{"compound": "(100)-oriented tetragonal ordered Ga0.6Al0.4As surface", "space_group": "#119", "system": "8.0 Å thick", "method": "PBEsol", "surface energy [J/m2]": 0.7}
{"compound": "(010)-oriented orthorhombic Fe5Zn surface", "space_group": "#65", "system": "17.8 Å thick", "method": "MACE-MPA-0 (machine-learned potential)", "surface energy [J/m2]": 2.5}
{"compound": "AgZn2GaSe4", "space_group": "Pm", "system": "Sn substituting for Ga, 1 in 4", "method": "PET-OMat-S (machine-learned potential)", "substitution energy [eV]": 0.8}
{"compound": "LiSnBr3", "space_group": "R3c", "system": "(11-20) surface, 7.2 Å film", "method": "PBEsol", "mean distance to the nearest neighbour [Å]": 2.573, "distance between the film's outermost nuclei [Å]": 6.118, "shortest distance between two atoms [Å]": 2.530}
{"compound": "rhombohedral KTlI2", "space_group": "#166", "method": "HSE06", "calculated band gap [eV]": 3.8}
{"compound": "rhombohedral ordered In0.375Al0.625P", "space_group": "#160", "system": "Ni atom occupying an Al lattice site (site 4 of 5), 1-in-20 replacement", "method": "r2SCAN", "lattice constant a [Å]": 3.979, "lattice constant c [Å]": 78.07, "mean distance from the doped site to its 4 nearest neighbours [Å]": 2.327, "change in volume per atom [%]": -0.458}
{"compound": "ZrS3", "space_group": "P21/m", "system": "Fe substituting for S (site 1 of 3), 4.17% Fe", "method": "r2SCAN+rVV10", "lattice constant a [Å]": 5.131, "lattice constant b [Å]": 3.644, "lattice constant c [Å]": 9.009, "mean distance from the doped site to its nearest neighbour [Å]": 2.252, "change in volume per atom [%]": -0.195}
{"compound": "(100)-oriented orthorhombic ordered Ta0.5Nb0.5W3 surface", "space_group": "#44", "system": "7.9 Å thick", "method": "PBEsol", "density of states within about 0.2 eV of the Fermi level [states/eV per atom]": 0.944}
{"compound": "triclinic LiCoSO4F", "space_group": "#2", "system": "Bi atom occupying a Co lattice site (site 1 of 2), 1-in-4 replacement", "method": "r2SCAN", "net spin moment of the cell [μB]": 8, "largest spin moment on one atom [μB]": 2.456}
{"compound": "tetragonal Ga4SnSb2Te", "space_group": "#121", "system": "Se atom occupying a Te lattice site, 1-in-4 replacement", "method": "MACE-MPA-0 (machine-learned potential)", "substitution energy [eV]": -0.2}
{"compound": "(100)-oriented tetragonal CaFeCoC2 surface", "space_group": "#119", "system": "10.2 Å thick", "method": "HSE06", "work function [eV]": 4.1}
{"compound": "(110)-oriented cubic ordered NbW0.5Mo0.5 surface", "space_group": "#216", "system": "9.0 Å thick", "method": "PBEsol", "work function [eV]": 4.6}
{"compound": "Sc3RhNi2Sn3", "system": "slab model of the (10-10) surface, ~13 Å thick, indexed on the ordered crystal's axes", "method": "HSE06", "density of states within about 0.2 eV of the Fermi level [states/eV per atom]": 0.430}
{"compound": "Pd12CuSb3", "space_group": "P4/mmm", "system": "neutral Pd vacancy (site 1 of 5), 32-atom cell, from the pure elements", "method": "PBEsol", "defect formation energy [eV]": 1.5}
{"compound": "(100)-oriented tetragonal Sr2MnO3F surface", "space_group": "#129", "system": "3.8 Å thick", "method": "HSE06", "remark": "not the ground state", "electron affinity [eV]": 2.9}
{"compound": "(10-10)-oriented hexagonal Ca2Pd6As3 surface", "space_group": "#189", "system": "18.9 Å thick", "method": "HSEsol", "work function [eV]": 3.8}
{"compound": "cubic MgScZrIr", "space_group": "#216", "method": "SevenNet-l3i5+D3(BJ) (machine-learned potential)", "remark": "without LO-TO splitting", "top optical phonon [cm-1]": 247}
{"compound": "cubic V7Ru", "space_group": "#229", "system": "neutral Ru antisite on the vanadium site (next to 2 Ru and 6 V), 32-atom simulation cell", "method": "r2SCAN", "mean outward shift of the defect site's first shell of neighbours [Å]": 0.000, "largest shift of a host atom [Å]": 0.057}
{"compound": "(001)-oriented monoclinic ScSe2 surface", "space_group": "#12", "system": "5.2 Å thick", "method": "HSE06", "mean distance to the nearest neighbour [Å]": 2.516, "distance between the film's outermost nuclei [Å]": 3.194, "shortest distance between two atoms [Å]": 2.396}
{"compound": "Te6As3P5", "space_group": "Pm", "method": "LDA", "remark": "doubtful: it includes the strain energy of another functional's geometry", "energy of mixing from Te3As4 and Te3P4 in the R-3m structure [meV/atom]": 12.78}
{"compound": "SrCaSn2Te4", "space_group": "P2/m", "system": "Ga substituting for Sn (site 1 of 2), 1 in 8", "method": "HSE06", "remark": "doubtful: the k-mesh, or the interpolation on it, may be too coarse", "calculated widest gap near the Fermi level [eV]": 1.531}
{"compound": "orthorhombic Ta3B4", "space_group": "#71", "system": "Ca atom occupying a Ta lattice site (7-fold site), 1-in-15 replacement", "method": "r2SCAN+SOC", "remark": "doubtful: it includes the strain energy of another functional's geometry", "substitution energy [eV]": 2.8}
{"compound": "triclinic B24C5As", "space_group": "#1", "system": "pair in the close arrangement", "method": "AM05", "remark": "doubtful: it includes the strain energy of another functional's geometry", "interaction energy of the pair (negative for attraction) [eV]": 0.456}
{"compound": "tetragonal BeZnSiGeAs4", "space_group": "#82", "method": "PBEsol", "remark": "doubtful", "mean electronic relative permittivity": 13.19, "long-wavelength refractive index (mean over directions)": 3.632}
{"compound": "Ga3BN3P", "space_group": "P3m1", "method": "HSE06", "volume [Å³/atom]": 12}
{"compound": "tetragonal Y2Ni4CuP3", "space_group": "#115", "system": "neutral P vacancy defect (5-fold site), 40-atom simulation cell", "method": "r2SCAN", "density of states within about 0.4 eV of the Fermi level [states/eV per atom]": 0.521}
{"compound": "hexagonal Rb2Ag2SeTe", "space_group": "#187", "system": "Cu atom occupying an Ag lattice site (next to 3 Te), 1-in-8 replacement", "method": "HSE06", "remark": "doubtful: it includes the strain energy of another functional's geometry", "substitution energy [eV]": 0.0}
{"compound": "trigonal K3TiNb2O9", "space_group": "#164", "system": "neutral O vacancy defect (next to 1 Nb and 1 Ti), vs. pure elements, 30 atoms/cell", "method": "PBEsol", "defect formation energy [eV]": -0.1}
{"compound": "orthorhombic Nb2WRh3Al6", "space_group": "#65", "method": "MS-PBEl", "volume [Å³/atom]": 15}
{"compound": "Zr2TaWC4", "space_group": "P2/m", "system": "Nb substituting for Ta, 1 in 4", "method": "HISS", "density of states within about 0.4 eV of the Fermi level [states/eV per atom]": 0.236}
{"compound": "trigonal TaNbMo2P4", "space_group": "#156", "method": "PBEsol", "density of states within about 0.4 eV of the Fermi level [states/eV per atom]": 0.396}
{"compound": "(11-20)-oriented trigonal GaAl3N2P2 surface", "space_group": "#156", "system": "5.2 Å thick", "method": "HSE06", "ionization energy [eV]": 5.9}